First-principles data

According to r2SCAN meta-GGA, Ta₂O₂(SO₄)₃ in Pna2₁ has a nearest neighbours (S–O) of 1.42 Å and a nearest neighbours (Ta–O) of 1.70 Å.